Calculated properties

| Formula | Case | Functional | Remark | Polarization induced by 1 MV/cm (normal to the film, in the softer sense) [μC/cm²] | Energy density stored at 1 MV/cm (normal to the film, in the softer sense) [J/cm³] |
|---|---|---|---|---|---|
| TiO2 (rutile) | (111) film at -3% biaxial strain, space group Cm, the ideal rutile cell's axes a ≤ b, single domain at 0 K and fixed strain | r²SCAN+rVV10 with PBEsol's Born charges and ε∞ | this method missed its lab check; functionals disagree on how polar it is; seems to include a switch that may be irreversible; the cell is polar, so this may be a frozen ferroelectric's response; r2SCAN+rVV10 missed a lab check of how strain shifts anatase's soft mode; undoped rutile TiO2 comes out much too soft | 37.58 | 6.28 |
| SrTiO3 perovskite | (001) film at -3% biaxial strain, space group I4cm, pseudocubic axes a ≤ b, single domain at 0 K and fixed strain | r²SCAN+rVV10 with PBEsol's Born charges and ε∞ | this method missed its lab check; the cell is polar, so this may be a frozen ferroelectric's response; r2SCAN+rVV10 missed a lab check of how strain shifts anatase's soft mode; omits the quantum motion that keeps real SrTiO3 non-polar | 3.46 | 1.77 |